trigonal K3Mg2NiF9 (space group P-3m1, trigonal) by r²SCAN+U -> E(VB) − E(VB−1) in the spin channel of the valence-band maximum 0.00 eV
monoclinic Mg6IrZn5 (space group P2/m, monoclinic), Mössbauer signal from 193Ir nuclei by r²SCAN -> δIS (Ir, rel. to Ir metal) -0.04 mm/s
tetragonal LaMgSi (space group I4/mmm, tetragonal) by r²SCAN -> ħω_p 1.90 eV, vF,rms 2.99 ×10⁵ m/s, bulk resistivity × electron mean free path 45.1 ×10⁻¹⁶ Ω m², ωp,min 1.80 eV, maximum Drude plasma frequency 1.95 eV, ρλ along the most favorable axis 44.4 ×10⁻¹⁶ Ω m²
orthorhombic MgRh3B (space group Amm2, orthorhombic) by r²SCAN -> abs. cross section per particle volume (small sphere in water, 400–700 nm) 19 μm²/μm³, abs. cross section per particle volume (small sphere in water, 700–1350 nm) 5.1 μm²/μm³
monoclinic CaRuF6 (space group C2/m, monoclinic) by r²SCAN+rVV10 -> shortest Ru–F distance 1.88 Å, shortest Ca–F distance 2.25 Å
Ti4NbIr3 (space group Pmmm) by r²SCAN -> interband ε2 at 3 eV 18, interband ε2 at 5 eV 13
Hf6SnBi (space group Pm-3) by r²SCAN -> Fermi-level density of states 1.20 per eV per atom
tetragonal LaBi2O4Cl (space group P4/mmm, tetragonal) by r²SCAN -> shortest Bi–O distance 2.25 Å, shortest La–O distance 2.49 Å, shortest Bi–Cl distance 3.43 Å
tetragonal Rh2HfIn (space group I4/mmm, tetragonal) by r²SCAN -> optical dielectric constant (real part, 633 nm) 6.0, absorptive part ε2 of the complex permittivity for 633 nm light 19
tetragonal RbLiBeTe2 (space group I-4m2, tetragonal) by r²SCAN+rVV10 shifted to the HSE06 gap -> refractive index at 589 nm (E ⊥ c) 2.48, real part of the refractive index for E ∥ c at 589 nm 2.42
Sr2Ag2Al3 (space group C2/m) by r²SCAN -> spectral width of the hyperbolic regime 0.00 eV, average interband contribution to Im(ε) in the 800–2500 nm range 28
C16H13BBrNO2 (space group P21) by r²SCAN+rVV10 -> average QTAIM atomic volume of C 10.1 Å3, average QTAIM atomic volume of H 6.6 Å3, average QTAIM atomic volume of B 2.1 Å3, average QTAIM atomic volume of O 15.9 Å3, average QTAIM atomic volume of N 17.6 Å3, average QTAIM atomic volume of Br 35.4 Å3